Simulation summary

1. orthorhombic FrTl3I4 (space group Cmmm), Cd(Tl) (site 1 of 2), 1 out of 12: DFT-PBEsol ΔE_sub 1.30 eV
2. trigonal La3CuAl3Si2 (space group P31m), Sb(Si), 1 out of 6: DFT-PBEsol ΔE_sub -0.38 eV
3. γ-Ti3O5, Cr(Ti) (site 2 of 2), 1 out of 12: DFT-r2SCAN (remark: doubtful: the cells may be in different spin or electronic states, so their differences needn't come from the stated change) ΔE_sub 1.68 eV
4. antifluorite Mg2Si, Cl(Si), 1 out of 16: MS-PBEl (remark: doubtful: it includes the strain energy of another functional's geometry) ΔE_sub 0.35 eV
5. rhombohedral MgCN2 (space group R-3m), Na(Mg), 1 out of 16: MACE-MPA-0 (machine-learned potential) ΔE_sub 1.71 eV
6. tetragonal ordered ZnS0.2Se0.8 (space group I-4), I(Se), 1 out of 16: WC (remark: doubtful: it includes the strain energy of another functional's geometry) ΔE_sub 1.73 eV
7. orthorhombic Ga5As3Se3 (space group Pmm2), Te(As) (site 1 of 2), 1 out of 12: DFT (LDA) (remark: doubtful) ΔE_sub 1.10 eV
8. monoclinic La3Co2Ge4 (space group C2/m), As(Ge) (3-fold site), 1 out of 12: BEEF-vdW (remark: doubtful: it includes the strain energy of another functional's geometry) ΔE_sub -0.66 eV
9. ramsdellite-type TiO2, Ge(O) (site 2 of 2), 1 out of 16: DFT-PBEsol ΔE_sub 6.46 eV
10. Hf2Ge (space group I4/mcm), Be substituting for Ge, 1 in 8: rev-vdW-DF2 (remark: doubtful: it includes the strain energy of another functional's geometry) ΔE_sub 1.61 eV
11. orthorhombic MgCu2SiSe4 (space group Pmn2_1), Ge(Si), 1 out of 4: DFT-r2SCAN ΔE_sub 0.51 eV
12. cubic FeHfF6, In(Hf), 1 out of 4: DFT-r2SCAN (remark: doubtful: two programs disagree under PBEsol) ΔE_sub 4.59 eV
13. WMo3Se6Te2 (space group Cm), As substituting for Se (site 1 of 3), 1 in 12: SevenNet-l3i5 (machine-learned potential) (remark: doubtful: it includes the strain energy of another functional's geometry) ΔE_sub 0.91 eV
14. KTlCl2 (space group P4/mmm), Rb substituting for K, 1 in 8: PET-MAD-S 1.6 (machine-learned potential) ΔE_sub -0.02 eV
15. trigonal SnPt3S4Se4 (space group P-3m1), Cl(S) (site 1 of 2), 1 out of 16: SCAN+rVV10 (remark: doubtful: it includes the strain energy of another functional's geometry) ΔE_sub 0.81 eV
16. CdMn2Br6, S substituting for Br in a sheet, 1 in 24: DFT-HSE06 (remark: doubtful: it includes the strain energy of another functional's geometry) ΔE_sub 2.23 eV